At the hybrid DFT (HSE06) level, Si on Ga's site with added H near the interface of SiO2 on the polar faces of GaN (3.3 Å inside GaN from interface 1, SiO2/GaN on the (0001) Ga face) (remark: one site in one model; its depth differs with its charge; this method missed its lab check) shows an isotropic Ga-69 hyperfine coupling of the atom with the most spin (charge state +1) of 3998.5 MHz.
At the hybrid DFT (HSE06) level, a Ga vacancy near the HfO2/GaAs(110) interface (5.0 Å into the GaAs from interface 2, lower (110) GaAs surface against HfO2, 4 As nearest neighbours) (remark: one site in one model; the defect moves or rebonds away from this site; this method missed its lab check) shows an isotropic Ga-69 hyperfine coupling of the atom with the most spin (charge state +2) of 1209.2 MHz.
At the hybrid DFT (HSE06) level, an O vacancy with added H and F near the interface of Al2O3 on GaN(0001) (depth 0.8 Å in a-Al2O3 from interface 1 with the Ga face (0001) of GaN) (remark: one site in one model; this method missed its lab check) shows an isotropic Ga-69 hyperfine coupling of the atom with the most spin (charge state +1) of 3450.1 MHz.